DFT results

Q: What does r2SCAN+U give for orthorhombic YCrO3?
A: The shortest Cr–O bond length is 1.98 Å and the shortest Y–O bond length is 2.23 Å.

Task: estimate the r2SCAN+U+rVV10 result for SrMnI4 (C2/m).
Answer: shortest Mn–I bond length 2.92 Å and shortest Sr–I bond length 3.23 Å

Task: estimate the r2SCAN meta-GGA result for Ba2Ta15O32 (R-3).
Answer: shortest Ta–O bond length 1.90 Å and shortest Ba–O bond length 2.91 Å

Task: estimate the r2SCAN+rVV10 result for KLa2Cl7 (Cmmm).
Answer: shortest La–Cl bond length 2.78 Å and shortest K–Cl bond length 3.72 Å

Task: estimate the r2SCAN+rVV10 result for SnTaSe4 (C2/m).
Answer: shortest Ta–Se bond length 2.58 Å and shortest Sn–Se bond length 2.73 Å

Q: What does r2SCAN+rVV10 give for Sr2Ge2Se5 (P2_1/c)?
A: The shortest Ge–Se bond length is 2.32 Å and the shortest Sr–Se bond length is 3.07 Å.

Q: What does r2SCAN meta-GGA give for Y2ZrS5 (Pnma)?
A: The shortest Zr–S bond length is 2.52 Å and the shortest Y–S bond length is 2.81 Å.

Task: estimate the r2SCAN+rVV10 result for Ag2PdBr5 (Cmcm).
Answer: shortest Pd–Br bond length 2.45 Å and shortest Ag–Br bond length 2.71 Å